First-principles data

formula; case; theory; result
transition structure for forming ScBr2 and GeH3Br from ScBr3 and GeH3 by gas-phase abstraction; S = 1/2 pathway; ωB97X-D3(BJ); "breaking scandium–bromine bond distance 2.72 angstrom; order of the breaking scandium-bromine bond from Mayer analysis 0.39; forming Ge–Br bond length 2.36 angstrom; Ge–Br Mayer bond order (forming bond) 0.82"
the gas-phase protolysis ScCl3 + HBr → ScBrCl2 + HCl; -; ωB97X-D3(BJ); "length of the newly formed Sc–Br bond in the first product 2.42 angstrom; Mayer bond order (MBO) of the newly formed Sc–Br bond in the first product 1.09; first product's Hirshfeld charge on scandium 0.66 e; length of the newly formed H–Cl bond in the second product 1.28 angstrom; Mayer bond order (MBO) of the newly formed H–Cl bond in the second product 0.99"